## In2/Ru(0001), lowest-energy isomer identified, without surface reaction
RPBE results
remark: the same calculation in r2SCAN+rVV10 missed its lab check
Eb/n relative to isolated adatoms (positive = attractive): 0.01 eV
binding energy of one atom to the rest of the adsorbed cluster, relative to an isolated adatom (positive if bound): 0.02 eV
mean adsorption energy per atom relative to free atoms (positive = exothermic): 2.71 eV

## zinc-blende GaSb (space group F-43m), Mo on Ga's site
DD-RSH-CAM results
remark: an unsure finite-size correction; spin-orbit coupling matters here, and is left out; less sure for a partly filled d or f shell
(+1/0) defect level above the top of the valence band: 0.23 eV
(+1/0) defect level below the bottom of the conduction band: 0.78 eV
(0/-1) defect level above the top of the valence band: 0.68 eV
(0/-1) defect level below the bottom of the conduction band: 0.34 eV

## otherwise Cl-covered Si(001)-2×1 with rebonded SB steps, reaction Br* + H* → HBr(g) (recombinative desorption) at two neighbouring rebonded atoms at a step's foot (Si-Br and Si-H), 4.73 nm² cell
transition-state theory on HSE06-D3(BJ)//r2SCAN+rVV10 results
remark: r2SCAN+rVV10 missed its lab check on barriers; the products lie above the transition state; the saddle may be that of another motion
log10(k/s⁻¹) at 400 °C: -7.3
log10(k/s⁻¹) at 600 °C: -2.4
log10(k/s⁻¹) at 800 °C: 0.7
log10(k/s⁻¹) at 1000 °C: 2.8

## amorphous InGaZnO with metal composition In:Ga:Zn = 1:1:2 in atomic ratio
TASK results
remark: a learned potential made the glass; not checked against measurements
mean me*: 0.299 m_0

## Cr_W+V_Se defect complex in free-standing 2H-WSe2 single layer
HSE06 results
remark: such sites, shapes and spins missed their lab check
M_tot (spin only, q = +1): 3 μB
Cr–Se bond length to the nearest neighbor (q = +1): 2.41 angstrom
Bader (QTAIM) charge of the Cr atom, q = +1: 1.03 e
Cr–Se bond length to the nearest neighbor (q = 0): 2.43 angstrom
Bader (QTAIM) charge of the Cr atom, q = 0: 1.03 e
Cr–Se bond length to the nearest neighbor (q = -1): 2.44 angstrom

## gas-phase reaction WOCl4 → WOCl3 + Cl
a collision-limit estimate on r2SCAN-D4//PBE0-D3(BJ) results
remark: not checked against measurements
maximum possible log10 k∞ at 200 °C, k∞ in s⁻¹: -15.6
maximum possible log10 k∞ at 300 °C, k∞ in s⁻¹: -9.7
maximum possible log10 k∞ at 400 °C, k∞ in s⁻¹: -5.7

## Co(CO)3(NO) adsorbate on the (101) surface of α-cristobalite SiO2 with a single silanol coverage of 4.9 per nm², undissociated, 0.61 molecules/nm²
ωB97M-V//r2SCAN+rVV10 results
remark: the same calculation in r2SCAN+rVV10 missed its lab check
adsorption energy (negative if bound): -0.51 eV

## amorphous InGaZnO4 surface at a coverage of 6.9 OH per nm², surface O atom (bonded to Ga, and to W of the adsorbate; 0.5 Å below the adsorbate-free surface's top heavy atom) beside the adsorbed product of the step O-H* + WF6 → O-WF5* + HF, surface coverage 0.86 nm⁻²
r2SCAN+rVV10 results
remark: one small patch, and a learned potential made the glass; the surface is metastable, as it has a lower form; the product may have lower forms
O-Ga bond distance: 1.89 angstrom
length of the O-W bond to the adsorbed species: 1.79 angstrom

## one Cu atom on free-standing monolayer 1H-WSe2 with O in place of one Se of the upper face, where it lands from above
r2SCAN+rVV10 results
Cu Bader charge: 0.31 e
site-projected moment of Cu (Hirshfeld scheme): 0.43 μB
net magnetic moment (spin): 1 μB
nearest-neighbor Cu–O distance: 2.07 angstrom
nearest-neighbor Cu–Se distance: 2.44 angstrom
nearest-neighbor Cu–W distance: 2.77 angstrom

## one Sr atom on a free-standing trigonal-prismatic (1H) MoS2 monolayer lacking one S atom in the upper face and the S atom directly beneath it
HSE06+rVV10 on r2SCAN+rVV10 geometries results
remark: the same calculation in r2SCAN+rVV10 missed its lab check
E_ads at the most favorable site, referenced to the isolated atom, positive for binding: 4.09 eV
saddle-point energy for permeation relative to the free atom: 2.17 eV
energy of the lowest-energy site referenced to the adatom on the pristine sheet: -2.45 eV
energy difference between the penetration transition state and an adatom on the pristine sheet, positive if the transition state is higher: 3.81 eV

## gas-phase reaction CoCl2(OMe2) → CoCl2 + Me2O
a collision-limit estimate on CCSD(T)//PBE0-D3(BJ) results
remark: not checked against measurements
maximum possible log10 k∞ at 200 °C, k∞ in s⁻¹: 6.8
maximum possible log10 k∞ at 300 °C, k∞ in s⁻¹: 8.5
maximum possible log10 k∞ at 400 °C, k∞ in s⁻¹: 9.7

## cubic diamond (C), interstitial H atom, RTA solution at 300 K, charge-neutral centers with 1 unpaired electron, N_def = 1×10^20 cm^-3
HSE06 (partly with r2SCAN force constants) + T-matrix and Boltzmann transport results
remark: the same calculation in r2SCAN missed its lab check; leaves out scattering by the defect's spin or reorientation; from a small supercell, whose images affect the defect strongly
frequency below which phonons carry 50% of the heat: 8.2 THz
phonon mean free path at 50% cumulative thermal conductivity: 1200 nm

## In-Ga-Zn oxide (amorphous, 1:2:1 metal atomic ratio), Ga atom (bonded to 4 O; to 5 O without the defect; 2.13 Å from the defect) at an O vacancy holding one H (charge +1; as H on metal; the missing O was bonded to 1 In, 2 Ga and 1 Zn; nearest metals Ga at 1.8 Å, Ga at 2.1 Å, In at 2.2 Å, Zn at 2.4 Å and Zn at 3.6 Å)
r2SCAN results
remark: not checked against measurements; a learned potential made the glass; without the cell's charged background, about 0.2 eV higher per unit of positive charge; with the core hole its sign may differ
Ga 1s binding energy shift without final-state effects, relative to the Ga average in the defect-free film: 0.21 eV
initial-state Ga 1s core-level binding energy shift relative to the same atom in the defect-free structure: 0.30 eV

## molecular N2 interstitial defect in amorphous GaZnO (Ga/Zn = 2/1), EF = E_CBM, with respect to N2(g), site bordering a void, geometry at charge 0: N2 molecule, both N atoms without metal bonds
r2SCAN results
remark: a learned potential made the glass; not checked against measurements; without dispersion; one site in one model
energy required to form the defect in charge state 0: 0.22 eV

## an O vacancy near the interface of amorphous SiO2 on amorphous InGaZnO4, 6.4 Å into the amorphous InGaZnO4 from interface 1, at a site bonded to 1 Ga + 1 In + 1 Zn
HSE06 results
remark: one site in one model
total spin magnetization in charge state +1: 1 μB
min. Ga-Zn distance across vacancy (charge state +1): 2.94 angstrom
Hirshfeld spin population of the most spin-polarized atom, Ga, charge state +1: 0.32 μB

## loss of one H atom from adsorbed CHNH to the Mo(110) surface, leaving CNH* and H*
optB88-vdW//rev-vdW-DF2 results
remark: not checked against measurements
reaction energy for separately adsorbed reactants and products: -0.03 eV

## dissociation of cyclo[CH(SiH)CHCHCHCH]* into cyclo[CH(Si)CHCHCHCH]* and H* on the Si-terminated (011) surface of MnP-type RhSi (axes b < a < c)
RPBE//rev-vdW-DF2 results
remark: not checked against measurements
reaction energy for separately adsorbed reactants and products: 0.16 eV

## EI fragmentation pathway PbS + e⁻ → Pb⁺ + S + 2e⁻ (gas phase)
ωB97M-V//ωB97X-D3(BJ) results
remark: not checked against measurements
thermodynamic threshold (T = 0 K): 10.65 eV

## interface-adjacent H interstitial in the Al2O3/GaN(0001) heterostructure, Ga-face (0001) GaN/amorphous Al2O3 interface 1, 3.7 Å on the a-Al2O3 side, bonded to 1 O in charge state +1, to 1 Al in charge state -1
r2SCAN results
remark: one site in one model; one charge is only metastable; its depth differs with its charge; the same calculation in HSE06 missed its lab check
+1/0 CTL relative to the GaN VBM: 3.85 eV

## wurtzite GaN with Zn on 8.33% of the cation sites and Ge on 8.33% of the cation sites, stress-free, one quasi-random Ga40Zn4Ge4N48 cell, single domain
PBEsol results
remark: not checked against measurements
C11: 334 GPa
C12: 126 GPa
C13: 92 GPa
C33: 367 GPa
C44: 88 GPa

## B–F bond cleavage in [B(OH)3–F]⁻ via acid hydrolysis with aqueous H3O⁺, 1 M etchant, +3 explicit H2O, dissociative route
ωB97M-V/SMD//B3LYP-D4 results
remark: this method missed its lab check
Eel(reactant complex) − Eel(separated reactants): -79.8 kJ/mol
electronic energy of the first transition state relative to the separated reactants (B-F breaks and H transfer): -37.9 kJ/mol
electronic energy of the intermediate relative to the separated reactants (with the bond broken and nothing in its place): -72.5 kJ/mol
electronic energy of the second transition state relative to the separated reactants (B-O forms and H transfer): -35.3 kJ/mol
relative electronic energy of the product complex (separated reactants set to zero): -48.2 kJ/mol

## interstitial H near the interface of SiO2 on the polar faces of 4H-SiC, 4.7 Å into the 4H-SiC from interface 2, the C face, (000-1), of 4H-SiC against SiO2, bonded to 1 C + 1 Si at charge +1, bonded to 3 Si at charge -1
HSE06 results
remark: one site in one model
total spin magnetization in charge state 0: 1 μB
IAO charge of the H atom, charge state 0: 0.01 e
Hirshfeld spin population of the most spin-polarized atom, H, charge state 0: 0.27 μB

## O-site N dopant in amorphous InGaZnO (In/Ga/Zn = 4/2/3), O site, original bond lengths Ga–O 1.82 Å, Zn–O 1.97 and 2.02 Å, In–O 2.26 Å
DD-PBE0 results
remark: a learned potential made the glass; not checked against measurements, and a related check on crystals missed; one site in one model
(+1/-1) defect level below the bottom of the conduction band: 1.28 eV
(+1/-1) defect level above the top of the valence band: 1.72 eV

## reaction cyclo[CH(Si)CHCHCHCH]* → (Cp)* + Si* on Si-terminated NiSi2(111)
RPBE//rev-vdW-DF2 results
forward activation barrier from the adsorbed reactant: 0.70 eV